At the r2SCAN+rVV10 level, BaSrTe2 in R-3m shows a magnetic moment of 0.00 μB per atom.
At the r2SCAN+rVV10 level, AgAl3Sb2Te2 in P-4m2 shows a magnetic moment of 0.00 μB per atom.